Computed values

MACE-MPA-0 (machine-learned potential) gives PtCoNi2Si4 [Pm] an E_form of -0.56 eV/atom. LAK gives RbTlF4 [P4/mbm] (remark: doubtful: it includes the strain energy of another functional's geometry) an E_form of -2.41 eV/atom.